First-principles data

r2SCAN meta-GGA predicts that CsO3 (P21/c) has an average volume per atom of 20.4 Å³/atom.